With r2SCAN meta-GGA, we obtain for a Cl substitutional on O in melt-quenched amorphous Zn20Sn20O60 (at.%) (site-averaged) (remark: the same calculation in HSE06 failed its lab check; a learned potential made the glass) a transition level above valence band (+1/-1) of 1.86 eV.
With r2SCAN+rVV10, we obtain for melt-quenched amorphous (SiO2)0.91(BaO)0.09 (remark: a learned potential made the glass) a density of 2.620 g/cm³, a Young's modulus of 61.436 GPa, a mean coordination of the cations of 4.250, a mean bond length of 1.797 Å and a formation energy of -3.000 eV/atom.
With HSE06 hybrid DFT, we obtain for a Bi substitutional on Si in melt-quenched amorphous Si36.36N18.18O45.45 (at.%) (site-averaged) (remark: this method missed its lab check in oxides; a learned potential made the glass; HSE06 spreads holes too much in silica) a vertical level above valence band (charge +1 to 0) of 3.58 eV, a vertical level below conduction band (charge +1 to 0) of 1.90 eV, a vertical level above valence band (charge 0 to -1) of 2.91 eV, a vertical level below conduction band (charge 0 to -1) of 2.68 eV, a vertical level above valence band (charge -2 to -1) of 3.52 eV and a vertical level below conduction band (charge -2 to -1) of 1.88 eV.
With HSE06 hybrid DFT, we obtain for an Al interstitial in melt-quenched amorphous Hf16.67Si16.67O66.67 (at.%) (remark: this method missed its lab check; a learned potential made the glass) a standard deviation over sites of the vertical level above valence band (charge +2 to +3) of 0.70 eV and a standard deviation over sites of the vertical level above valence band (charge +1 to +2) of 0.60 eV.
Calculations on amorphous In51Zn22Sn18Hf9 oxide with r2SCAN+rVV10 (remark: a learned potential made the glass; this method failed its lab check; its conductivities tend to be low) yield a Allen-Feldman thermal conductivity (100 K) of 0.442 W/(m K), a Allen-Feldman thermal conductivity (150 K) of 0.580 W/(m K), a Allen-Feldman thermal conductivity (200 K) of 0.677 W/(m K), a Allen-Feldman thermal conductivity (250 K) of 0.743 W/(m K), a Allen-Feldman thermal conductivity (400 K) of 0.844 W/(m K) and a Allen-Feldman thermal conductivity (500 K) of 0.874 W/(m K).
Calculations on melt-quenched amorphous (Ta2O5)0.281(ZrO2)0.438(Y2O3)0.156(Sc2O3)0.125 with r2SCAN+rVV10 (remark: a learned potential made the glass; this method failed its lab check; its conductivities tend to be low) yield a Allen-Feldman thermal conductivity (600 K) of 1.03 W/(m K).
With r2SCAN+rVV10, we obtain for amorphous Ge20In20Te60 (remark: a learned potential made the glass; this method failed its lab check; its conductivities tend to be low) a Allen-Feldman thermal conductivity at 300 K of 0.143 W/(m K) and a thermal diffusivity at 300 K of 0.118 mm²/s.
With HSE06 hybrid DFT, we obtain for melt-quenched amorphous (Al2O3)0.31(SiO2)0.592(Y2O3)0.099 (remark: a learned potential made the glass) a theoretical gap with tail states of 5.595 eV.